First-principles data

a-Al2O3/a-In3GaZn2O8 stack, model's 21 Al atoms bonded to four O in the amorphous Al2O3 in a stack | PBEsol on HSE06 geometries (remark: atoms' shifts narrowly missed their lab check; one small model of the interface; the frozen core made Al's shifts 12% off in test molecules) | ⟨ΔEB⟩ of Al 2p (initial state, zero at the mean line inside the amorphous Al2O3): -0.14 eV | minimum initial-state Al 2p core-level shift relative to the mean line inside the amorphous Al2O3: -0.80 eV | maximum initial-state Al 2p core-level shift relative to the mean line inside the amorphous Al2O3: 0.62 eV
Mo(110)/a-Al2O3/Mo(110) MIM structure with 6.2 added oxygen atoms per nm², model's 3 Al atoms bonded to six O in the amorphous Al2O3 in a stack | PBEsol on r2SCAN geometries (remark: atoms' shifts narrowly missed their lab check; one small model of the interface; the stack has a lower, rebuilt form; the shift's zero is unsure by a few tenths of an eV; the frozen core made Al's shifts 12% off in test molecules) | average Al 2p binding energy shift without final-state screening, with zero at the mean line in amorphous Al2O3 at a distance of 3 to 5.5 Å from the metal: -0.03 eV | minimum initial-state Al 2p binding energy minus the mean value in the amorphous Al2O3 layer 3–5.5 Å from the metal: -0.40 eV | highest Al 2p binding energy shift in the initial-state approximation, relative to the average binding energy in amorphous Al2O3 at 3–5.5 Å from the metal: 0.25 eV